Calculated properties

According to DFT (r2SCAN), the Σ33 (225)[1-10] symmetric tilt grain boundary in diamond-cubic Si (remark: not checked against measurements) has a work of separation from the relaxed surface energies of the pristine crystal of 2.63 J/m^2 and a work of cohesion of the perfect crystal across the grain-boundary planes of 3.41 J/m^2.
At the PBE0-D3(BJ) level, gaseous AlBr3(NH2Me) shows a d(Al-Br), centre to ligand of 2.273 angstrom, a d(Al-N), centre to ligand of 1.991 angstrom, a q_IAO of the central Al of 0.80 e and a net atomic charge of the central aluminum atom by Bader partitioning of 2.38 e.
At the r2SCAN+rVV10 level, a free-standing (101) film of 8 cation layers cut from polar orthorhombic (Pca21) ZrO2 (polar axis c, at -3% biaxial strain, with 1 × (OH⁻ added on the positive face and H⁺ added on the negative face) per 35 Å² cell) (remark: not checked against measurements; sensitive to the arrangement of H; the k-mesh can miss a band edge) shows an ionization potential (IP) on the positive-polarization side of 6.04 eV, an ionization potential of the negatively polarized surface of 6.11 eV, a P+ surface electron affinity of 2.18 eV, an E_vac − E_CBM at the negative polar face of 2.25 eV and a computed band gap E_g (counting any surface states) of 3.9 eV.
According to binary-encounter-Bethe (BEB) theory on Hartree-Fock orbitals with an ωB97M-V threshold, gaseous GaMe3(AsH3) (name: (arsine)trimethylgallium) (remark: not checked against measurements) has a total electron impact ionisation cross-section at 10 eV of 0.291 Å², a total electron impact ionisation cross-section at 12 eV of 1.10 Å², a total electron impact ionisation cross-section at 15 eV of 2.73 Å², a total electron impact ionisation cross-section at 20 eV of 7.08 Å², a total electron impact ionisation cross-section at 30 eV of 12.6 Å² and a total electron impact ionisation cross-section at 50 eV of 16.9 Å².